An O atom (bonded to 2 In and 1 Zn; to 3 In and 1 Zn without the defect; 2.45 Å from the defect) at an O vacancy (charge +2; the missing O was bonded to 3 In; nearest metals In at 2.5 Å, In at 2.6 Å, In at 3.0 Å, Zn at 3.2 Å and Zn at 3.4 Å) in amorphous In-Ga-Zn oxide (In:Ga:Zn = 3:1:2) was studied in HSE06 on r²SCAN geometries (remark: such values missed their lab check; a learned potential made the glass), where its quadrupole coupling C_Q of ¹⁷O equals 5.70 MHz.
Within optB88-vdW on rev-vdW-DF2 geometries, an ordered monolayer of the amine C12H27N (R-NH2 → RNH2*, R = dodecyl) on clean silver (111) surface (remark: not checked against measurements; a small difference, which magnifies errors; at one density or more, not every molecule is bonded to the surface) is found to have a reaction energy per added molecule (on going from 4.63 to 5.56 per nm², negative if favourable) of -2.6 eV.
Within ωB97M-V//ωB97X-D3(BJ), the gas-phase RhF<sub>6</sub>···TiCl<sub>4</sub> adduct formed prior to ligand exchange to RhClF<sub>5</sub> and TiCl<sub>3</sub>F (spin multiplicity 4) (remark: not checked against measurements) is found to have an enthalpy at 298 K relative to the separated reactants of -175.5 kJ/mol.
Within one-shot HSE06 on r²SCAN+rVV10 orbitals and geometries, a free-standing α-Al<sub>2</sub>O<sub>3</sub>(0001) thin film (corundum, R-3c, 7 cation layers) (1 substitutional La on Al sites per 78 Å² cell, first cation layer, no adsorbates, 2×2 in-plane supercell, hkl relative to a 4.8 Å × 4.8 Å × 13.0 Å cell) (remark: the same calculation in r2SCAN+rVV10 missed its lab check) is found to have a segregation energy from the film's middle (negative if favorable) of -4.660 eV per La.
the reaction Sc(Me-amd)Cp2* → Sc(Me-amd)(Cp)* + (Cp)* on Sc/Si-terminated ScSi(010) (axes c < a < b) (Me-amd: N,N'-dimethylacetamidinate) was studied in rev-vdW-DF2 (remark: this method missed its lab check), where its energy of the transition state relative to the gas-phase reactant equals -2.52 eV.
A B atom (bonded to 3 O of the surface) of the adsorbed product of the step O-H* + (O)2BCl* → (O)3B* + HCl (earlier: BCl3 binds at O-H and loses Cl as HCl, then the grafted group loses Cl as HCl to another O-H) on hydroxylated alpha-phase Al<sub>2</sub>O<sub>3</sub> (0001) with 15.3 × 10¹⁴ bridging OH groups per cm² (areal coverage of 0.73 per square nanometer) was studied in r²SCAN ΔSCF on r²SCAN+rVV10 geometries (remark: its lab check passed, but had no case like this; the product may have lower forms), where its core-level B 1s binding energy (from the vacuum level of the adsorbate-free surface, calibrated to one measured line) equals 196.24 eV.
The N<sub>i</sub>-Mn<sub>Ga</sub> associate in wurtzite GaN [P6<sub>3</sub>mc] (charge -1, spin 2, about Cs symmetry, nucleus: Ga with 4 N at 1.92 to 1.96 Å, 3.07 Å from the atom with the most spin, mean of 2 alike) was studied in PBEsol on HSE06 geometries (remark: the isotropic part lacks core polarization), where its isotropic ⁶⁹Ga hyperfine coupling a equals 9.68 MHz and its axial ⁶⁹Ga hyperfine coupling b (A∥ = a + 2b) equals 0.81 MHz.
Within r2SCAN meta-GGA, cleavage on the (110) plane of CdS [F-43m] (cut between atomic planes 2.08 Å apart, with Cd and S outermost on both sides) is found to have a rigid separation energy (at a rigid opening of 0.15 Å) of 0.045 J/m², a rigid separation energy (at a rigid opening of 0.3 Å) of 0.151 J/m², a rigid separation energy (at a rigid opening of 0.45 Å) of 0.288 J/m², a rigid separation energy (at a rigid opening of 0.56 Å) of 0.396 J/m², a rigid separation energy (at a rigid opening of 0.6 Å) of 0.436 J/m² and a rigid separation energy (at a rigid opening of 0.8 Å) of 0.627 J/m².
Beryllium on the gallium sublattice at the Ga-core Lomer dislocation in GaAs [F-43m] (Burgers vector 1/2⟨110⟩, line along ⟨110⟩, glide plane (001), core structure: 5/7 ring, one defect per 16.0 Å of line) was studied in HSE06 on r²SCAN geometries (remark: not checked against measurements; includes the potential of a charged line, which depends on the cell; the crystal between the cell's cores is strongly sheared), where its transition level above the bulk valence band (+1/-1, at the core) equals 0.55 eV.
Within RPBE ΔSCF on r²SCAN+rVV10 geometries, a Cl atom (bonded to Hf; accepting 2 H bonds from N; one of 4 alike) of intact adsorbed HfCl4 on fully NH-covered TiN(111), with NH on the N sites that continue the bulk lattice (areal coverage of 1.08 per square nanometer) (remark: not checked against measurements; an idealized termination) is found to have a core-level Cl 2p3/2 binding-energy shift (relative to Cl bonded to Hf in gaseous HfCl4, after adding the adsorbate-free surface's work function) of -5.61 eV.
Within r²SCAN on HSE06 geometries, the Sn<sub>Si</sub>-S<sub>O</sub> associate in alpha-quartz SiO<sub>2</sub> [P3<sub>2</sub>21] (charge +1, spin 1/2, about C1 symmetry, nucleus: O with 2 Si at 1.61 to 1.62 Å, 2.99 Å from the atom with the most spin) is found to have a quadrupole coupling eQVzz/h of ¹⁷O of -5.12 MHz and a net spin on the atom (in its Voronoi cell) of 0.020 electrons.
the reaction MoCl5* → MoCl4* + Cl* on Si-terminated tetragonal MoSi2(112) precovered with 6.5 Cl per nm² (1.24 nm² cell) was studied in harmonic transition-state theory on r²SCAN+rVV10//rev-vdW-DF2 (remark: the same calculation in rev-vdW-DF2 missed its lab check on clean surfaces' barriers; the barrier may be far too high, as the path may not begin at the reactant's lowest pose; the saddle has no imaginary mode on a rigid slab; the surface itself rearranges; the layer rearranges into a higher form than its reference, and a lower one may exist; may include a further rebuilding of the surface; the saddle is mainly another motion than the bond's breaking; may be too fast, as any rise to the separated fragments isn't counted; further bonds break past the saddle), where its log10 of the reaction probability per collision from the gas (300 °C, if the layer doesn't block it) equals -11.2.
Within HSE06 hybrid DFT, Al<sub>i</sub> migration in c-BAs (path: the lowest for long-range travel, charge +3) (remark: not checked against measurements) is found to have a lowest principal value of the saddle's elastic dipole less the ground state's orientation average (positive if it expands the crystal) of -2.2 eV, a middle principal value of the saddle's elastic dipole less the ground state's orientation average (positive if it expands the crystal) of 6.8 eV and a highest principal value of the saddle's elastic dipole less the ground state's orientation average (positive if it expands the crystal) of 6.8 eV.
gaseous MoHCl4 (name: tetrachlorohydridomolybdenum) was studied in G0W0@ωB97X-D3(BJ)//ωB97X-D3(BJ) (remark: not checked against measurements), where its binding energy of occupied level 7 (counted from the highest, with levels of like energy grouped) equals 13.1 eV, its binding energy of occupied level 8 (counted from the highest, with levels of like energy grouped) equals 13.6 eV, its binding energy of occupied level 9 (counted from the highest, with levels of like energy grouped) equals 14.2 eV, its binding energy of occupied level 10 (counted from the highest, with levels of like energy grouped) equals 14.2 eV, its binding energy of occupied level 11 (counted from the highest, with levels of like energy grouped) equals 14.4 eV and its binding energy of occupied level 12 (counted from the highest, with levels of like energy grouped) equals 14.6 eV.
Within one-shot HSE06 on r²SCAN+rVV10 orbitals and geometries, a free-standing (-111) slab of monoclinic (P21/c) HfO<sub>2</sub> with 6 cation layers (bare 2×1 supercell of 87 Å² with 2 La substituting for Hf and 1 O vacancy, dopants in cation layer 2 from the surface) (remark: not checked against measurements) is found to have a solution energy (taking up hexagonal La2O3 and giving off monoclinic HfO2) of 1.003 eV per La.
the elementary step Al(CH<sub>3</sub>CH(CH<sub>2</sub>)CH<sub>3</sub>)3F* → Al(CH<sub>3</sub>CH(CH<sub>2</sub>)CH<sub>3</sub>)2F* + CH<sub>3</sub>CH(CH<sub>2</sub>)CH<sub>3</sub>* over the Al–Ir-terminated (110) surface of IrAl was studied in rev-vdW-DF2 (remark: the path may not begin at the reactant's pose; DFT didn't follow the whole path), where its Al-C distance in the transition state (breaking bond) equals 2.52 Å, its magnitude of the transition state's imaginary frequency (rigid slab) equals 64 cm-1 and its zero-point correction to the forward barrier equals -0.03 eV.
An In atom (neighbours O at 2.09, 2.11, 2.11, 2.14 and 2.21 Å; nearest metal Ga at 3.12 Å; 4.6 Å from the defect) at an O vacancy holding one H (charge 0; as H on metal; the missing O was bonded to 2 In and 1 Ga; nearest metals Ga at 1.9 Å, In at 2.3 Å, Zn at 2.7 Å, In at 2.7 Å and In at 3.6 Å) in amorphous InGaZnO<sub>4</sub> cooled from the melt at 270 K/ps was studied in HSE06 on r²SCAN geometries (remark: a learned potential made the glass; it may ionize in a larger cell; this form is never the stable one in HSE06), where its net s spin on the atom (in its PAW sphere) equals 0.004 electrons, its net p spin on the atom (in its PAW sphere) equals 0.001 electrons and its net d spin on the atom (in its PAW sphere) equals 0.000 electrons.
Within PBEsol ΔSCF on r²SCAN geometries, the Se<sub>S</sub>-Re<sub>Mo</sub> associate in 2H-MoS<sub>2</sub> [P6<sub>3</sub>/mmc] (2H polytype, at the measured lattice, charge +1, atom: Re with 5 S at 2.38 Å and 1 Se at 2.50 Å, part of the defect) (remark: such values missed their lab check, which had only other elements; the frozen core may make Re's shifts too large) is found to have a core-level Re 4f binding-energy shift (relative to Re on Mo's site at charge +1) of -0.09 eV.
Within LAK on r²SCAN geometries, AlP (F-43m) with Te on 3.12% of the P sites (7.6×10²⁰ cm⁻³) (periodic array of neutral dopants, at the undoped r2SCAN lattice, no spin-orbit coupling) (remark: the same calculation in HSE06 missed its lab check) is found to have a theoretical change in the band gap on doping (between the host-like band edges) of -0.022 eV.
Within LC-ωPBE-D3(BJ)/SMD//B3LYP-D4 with no outer waters and a literature proton hydration energy, the aqueous equilibrium [Pb(C2H6O7P2)(H2O)3] ⇌ [Pb(C2H5O7P2)(H2O)3]⁻ + H⁺ (ligand, in any protonation state: 1-hydroxyethane-1,1-diphosphonate) (remark: the same calculation in ωB97M-V/SMD missed its lab check; the method's mean absolute error on like measurements is 4.1 log units) is found to have a pKa at 25 °C of 8.2.
Within PBE0-D3(BJ) on r²SCAN+rVV10 geometries, the reaction La-O + CH3OH → La-OCH3 + H-O of one molecule with one La-O bond in amorphous La2Si2O7 (at one 2.74 Å bond picked as typical, with the attacked La bonded to 7 O, and the leaving O to 4 La at angles of 94°, 105° and 133° to the bond) (remark: a learned potential made the glass) is found to have a theoretical gap of the cell at Γ (before the molecule comes) of 6.96 eV, a theoretical gap of the cell at Γ (with the molecule beside it, before it reacts) of 7.01 eV, a theoretical gap of the cell at Γ (at the transition state) of 6.70 eV and a theoretical gap of the cell at Γ (in the product) of 6.87 eV.
Within DFT (PBEsol), tetragonal (P42/nmc) ZrO2 with Tb on 18.8% of the cation sites and compensating vacancies on 4.69% of the O sites (stress-free, one quasi-random Zr26Tb6O61 cell) (remark: not checked against measurements; the tetragonal cell is distorted, and is tetragonal only on average; nearer to cubic than to tetragonal) is found to have a mean optical permittivity of 5.34.
Within r2SCAN meta-GGA, Al_C at a C dangling-bond site backed by three Si atoms near the SiO<sub>2</sub>/4H-SiC{0001} interface (4H-SiC(000-1) C-face/SiO<sub>2</sub>, interface no. 2, 0.9 Å on the semiconductor side) (remark: one site in one model; one charge is only metastable; its depth differs with its charge; the same calculation in HSE06 missed its lab check) is found to have a transition level above valence band of 4H-SiC (-1/-2) of 3.04 eV.
Within DFT-LDA, a bilayer of HfSSe (Se-Hf-S from the bottom) on ZrS2 in AbC BaC stacking (sites lettered from the bottom, anions in capitals, strained to a common lattice) (remark: not checked against measurements) is found to have an energy relative to AbC AcB stacking of 8.12 meV per unit cell, an interlayer spacing between the facing atomic planes of 2.924 Å, an electrostatic potential step (vacuum above minus below) of -21.7 mV, an interlayer shear mode of rigid layers of 13.8 cm-1 and an interlayer breathing mode of rigid layers of 35.9 cm-1.
Within HSE06 on r²SCAN geometries, an O atom (bonded to 2 Ga and 1 Zn; 2.84 Å from the defect) at an O vacancy with one H 3.8 Å away (charge -1; as H on metal; the missing O was bonded to 3 Ga; the metals nearest to the vacant site are Ga at 1.4 Å, In at 2.1 Å, Zn at 2.4 Å, Ga at 3.3 Å and Ga at 3.4 Å) in amorphous In-Ga-Zn-O (In:Ga:Zn = 1:3:2) (remark: such values missed their lab check; a learned potential made the glass; metals trap two of the electrons, and in HSE06 such forms are almost never as stable as charge +1) is found to have a quadrupole coupling C_Q of ¹⁷O of 5.50 MHz.
the reaction Ni(Me-amd)2(g) → Ni(s) + 1/2 C2H4(g) + 4 HCN(g) + 3 CH4(g) (Me-amd: N,N'-dimethylacetamidinate) was studied in r²SCAN+rVV10//rev-vdW-DF2 (remark: this method missed its lab check, putting depositions too far uphill), where its electronic reaction energy equals 3.96 eV, its reaction free energy with each gas at 1 bar (200 °C) equals -1.21 eV, its reaction free energy with each gas at 1 bar (300 °C) equals -2.16 eV and its reaction free energy with each gas at 1 bar (400 °C) equals -3.10 eV.
the reaction (CH3)2NNH2* → CH3N(CH2)NH2* + H* on Ru(0001) precovered with 5.9 CH3 per nm² (1.02 nm² cell) was studied in RPBE//rev-vdW-DF2 (remark: the reactant is unbound in this method, so this means little), where its activation barrier from the adsorbed reactant equals 1.05 eV.
Within r²SCAN+rVV10, the band of the C-C stretch of CH2 bonded to C and Si (mixed with the C-C stretch of CH3 bonded to C; rock of CH3 bonded to C; the lower in wavenumber of 2 such; one mode per cell) at the reacting site after the step O-H* + Si(nPr)Cl3 → O-Si(nPr)Cl2* + HCl on hydroxylated monoclinic HfO2(-111), with 2.3 terminal OH and 2.3 bridging OH per nm² (1.3 nm² cell) (remark: such values missed their lab check in r2SCAN+rVV10; the product may have lower forms) is found to have a harmonic wavenumber of 914 cm-1 and a harmonic wavenumber with D in place of H of 726 cm-1.
Within HSE06 hybrid DFT, an N dangling bond backed by two Si in which O replaces the N, close to the interface of Si<sub>3</sub>N<sub>4</sub> and the polar faces of GaN (Ga-face (0001) GaN/a-Si<sub>3</sub>N<sub>4</sub> interface 1, 2.7 Å into the Si<sub>3</sub>N<sub>4</sub>) (remark: one site in one model; shallow levels aren't counted) is found to have a stable charge across the gap of GaN of 0.00 e.
Cl2 adsorbed on bare β-Si3N4(0001) (coverage 0.67 per nm², intact) was studied in HSE06-D3//r²SCAN+rVV10 (remark: not checked against measurements; the surface is metastable, as it has a lower form; at best metastable, as a reacted form is lower in r2SCAN+rVV10), where its adsorption energy (negative if bound) equals -1.11 eV.
perovskite KTaO3 ((110) film at +2% biaxial strain, space group Cmm2, pseudocubic axes a ≤ b, single domain at 0 K and fixed strain) was studied in r²SCAN+rVV10 with PBEsol's Born charges and ε∞ (remark: this method missed its lab check; the cell is polar, so this may be a frozen ferroelectric's response; the soft mode is very sensitive to the pseudopotentials), where its lowest principal static permittivity equals 36.2, its middle principal static permittivity equals 161 and its highest principal static permittivity equals 262.
A C atom (in CH3; bonded to 3 H, and to Si of the surface) of reacted Pt(MeCp)Me3 (split into C2H6Pt (on Ni and Si), C6H7 (on Ni and Si) and CH3 (on Si)) on pristine (010) facet of Pnma NiSi (smallest lattice constant b) (areal coverage of 0.89 per square nanometer) was studied in PBEsol ΔSCF on r²SCAN+rVV10 geometries (remark: its lab check passed, but had no case like this; the thin slab distorts; the surface is metastable, as it has a lower form; other products may be lower), where its core-level C 1s binding energy (from the Fermi level, calibrated to one measured line) equals 283.66 eV.